DFT results

Within LDA, Zr6Al2CO (C2/m) (+1.2% biaxial strain in the (001) plane) is found to have a mean density of states in a window of roughly ±0.2 eV centred on EF of 0.645 states/eV per atom, a strain-induced change in total energy of 4.093 meV per atom and an average in-plane stress (tensile positive) of 3.128 GPa.

Within PBEsol, Ni₂Co₂GeSi₃ (Pm) is found to have a mean density of states in a window of roughly ±0.2 eV centred on EF of 0.361 states/eV per atom.

Al₄Cu₂NiPt (Pmm2) (+4.5% shear, axes [001] and [010]) was studied in BLYP, where its mean density of states in a window of roughly ±0.2 eV centred on EF equals 0.252 states/eV per atom.

Li2NbSe2 (P-4m2) was studied in rSCAN, where its mean density of states in a window of roughly ±0.2 eV centred on EF equals 0.692 states/eV per atom.

Within PBEsol, W₃Ge₂Si₄ (C2/m) (+3% shear, axes [001] and [010]) is found to have a mean density of states in a window of roughly ±0.2 eV centred on EF of 0.139 states/eV per atom, a strain-induced change in total energy of 7.083 meV per atom and a σ_shear of 5.383 GPa.

copper antimony disulfide (CuSbS₂) (R-3m) was studied in PBE, where its mean density of states in a window of roughly ±0.2 eV centred on EF equals 0.162 states/eV per atom and its average Fermi velocity equals 4.650 10⁵ m/s.

Within PBE, SnAl₂PbO₆ (P-3m1) (at the lattice parameters of PbAl₂TiO₆) is found to have a mean density of states in a window of roughly ±0.2 eV centred on EF of 0.143 states/eV per atom.

Within rVV10, Ga₈AgNa (C2/m) (remark: doubtful) is found to have a mean density of states in a window of roughly ±0.2 eV centred on EF of 0.268 states/eV per atom.

Within PBE, MoVN₂ (P-6m2) (biaxially strained by -1.5% in the (0001) plane, cell otherwise fixed) is found to have a mean density of states in a window of roughly ±0.2 eV centred on EF of 0.490 states/eV per atom.

Ir₂N (P6₃/mmc) was studied in PBE, where its mean density of states in a window of roughly ±0.2 eV centred on EF equals 0.934 states/eV per atom.

In₂PSb (R3m) was studied in PBEsol, where its mean density of states in a window of roughly ±0.2 eV centred on EF equals 0.051 states/eV per atom, its GH equals 23.73 GPa, its VRH Young's modulus equals 61.72 GPa, its single-crystal elastic constant C11 equals 86.19 GPa, its single-crystal elastic constant C12 equals 35.52 GPa and its single-crystal elastic constant C13 equals 30.42 GPa.

Within revTPSS, Ta₂S₅ (Cmmm) (at a pressure of 3 GPa) is found to have a mean density of states in a window of roughly ±0.2 eV centred on EF of 0.510 states/eV per atom.

Sn₂CuPt (P-3m1) (biaxially strained by +2% in the (0001) plane, cell otherwise fixed) was studied in LDA, where its mean density of states in a window of roughly ±0.2 eV centred on EF equals 0.379 states/eV per atom, its average Fermi velocity equals 9.129 10⁵ m/s, its strain-induced change in total energy equals 11.00 meV per atom and its average in-plane stress (tensile positive) equals 4.666 GPa.

Within PBEsol, BiHgCdCl (P3m1) (at a pressure of 0.5 GPa) is found to have a mean density of states in a window of roughly ±0.2 eV centred on EF of 0.263 states/eV per atom.

Ti₃CN₂ (P-3m1) (biaxially strained by +1.5% in the (0001) plane, cell otherwise fixed) was studied in LDA, where its mean density of states in a window of roughly ±0.2 eV centred on EF equals 0.387 states/eV per atom, its strain-induced change in total energy equals 8.989 meV per atom and its average in-plane stress (tensile positive) equals 10.47 GPa.

Within PBE, Pd2NiPtGe4 (Pm) (-0.8% biaxial strain in the (001) plane) is found to have a mean density of states in a window of roughly ±0.2 eV centred on EF of 0.325 states/eV per atom.

Within PBE+SOC, Pd₆GeSi₂ (P-62m) ((0001) plane strained biaxially by +3%) is found to have a mean density of states in a window of roughly ±0.2 eV centred on EF of 0.213 states/eV per atom.

Within PBE+D4+SOC, selenium (Se) (C2/m) (remark: doubtful) is found to have a mean density of states in a window of roughly ±0.2 eV centred on EF of 0.180 states/eV per atom.

Ge₂Si (I4/mmm) was studied in GFN1-xTB (tight binding) (remark: doubtful: it relaxed to a cell whose proportions differ from the given one's by over 8%), where its mean density of states in a window of roughly ±0.2 eV centred on EF equals 0.442 states/eV per atom, its average Fermi velocity equals 9.320 10⁵ m/s and its E − E(C2/m) equals 510.1 meV per atom.

TlGaSe₂ (R-3m) was studied in PBEsol, where its mean density of states in a window of roughly ±0.2 eV centred on EF equals 0.089 states/eV per atom.

Within vdW-DF-cx, fluorite-type CoSi2 (Fm-3m) is found to have a mean density of states in a window of roughly ±0.2 eV centred on EF of 0.349 states/eV per atom and an average Fermi velocity of 7.427 10⁵ m/s.

AlGa₃AsSb₃ (P3m1) ((10-10) plane strained biaxially by +1%) was studied in PBEsol, where its mean density of states in a window of roughly ±0.2 eV centred on EF equals 0.035 states/eV per atom.

PtCo₃Si₄ (R3) was studied in LDA, where its mean density of states in a window of roughly ±0.2 eV centred on EF equals 0.436 states/eV per atom.

Within PBE+SOC, indium arsenide (InAs) (P4/mmm) (remark: doubtful) is found to have a mean density of states in a window of roughly ±0.2 eV centred on EF of 0.449 states/eV per atom and an average Fermi velocity of 11.71 10⁵ m/s.

HfCrN₂ (P4/mmm) was studied in PBE, where its mean density of states in a window of roughly ±0.2 eV centred on EF equals 0.350 states/eV per atom, its average Fermi velocity equals 5.737 10⁵ m/s, its spin polarization near the Fermi level equals 23.08 %, its GH equals 158.9 GPa, its VRH Young's modulus equals 390.2 GPa and its single-crystal elastic constant C11 equals 465.2 GPa.

Cu4SbAs (P4mm) (-2% uniaxial strain along [100]) was studied in PBEsol, where its mean density of states in a window of roughly ±0.2 eV centred on EF equals 0.316 states/eV per atom, its strain-induced change in total energy equals 2.302 meV per atom and its uniaxial stress (tension positive) equals -2.351 GPa.

InCu₄ (P-6m2) was studied in r2SCAN, where its mean density of states in a window of roughly ±0.2 eV centred on EF equals 0.262 states/eV per atom.

Within PBE, Ni₃CoHf₂Si₄ (C222) ((001) plane strained biaxially by +1.5%) is found to have a mean density of states in a window of roughly ±0.2 eV centred on EF of 0.567 states/eV per atom, a spin polarization near the Fermi level of 4.10 %, a highest spin moment of any atom of 0.588 μB, a strain-induced change in total energy of 5.926 meV per atom and an average in-plane stress (tensile positive) of 4.718 GPa.

HgCdSe₂ (P4/mmm) (Amm2 starting geometry) was studied in PBE+D3(BJ), where its mean density of states in a window of roughly ±0.2 eV centred on EF equals 0.346 states/eV per atom, its average Fermi velocity equals 5.708 10⁵ m/s and its E − E(P4/mmm) equals 0.00 meV per atom.

Ni₂Pt₂SiGe₃ (Pm) ((001) plane strained biaxially by +1.5%) was studied in PBEsol, where its mean density of states in a window of roughly ±0.2 eV centred on EF equals 0.320 states/eV per atom, its strain-induced change in total energy equals 4.352 meV per atom and its average in-plane stress (tensile positive) equals 3.325 GPa.

Within PW91, Fe₂SSe (P4/nmm) ((001) plane strained biaxially by -1.5%) (remark: doubtful) is found to have a mean density of states in a window of roughly ±0.2 eV centred on EF of 0.670 states/eV per atom.

NiCoRuGe₆ (P3m1) was studied in PBEsol, where its mean density of states in a window of roughly ±0.2 eV centred on EF equals 0.449 states/eV per atom.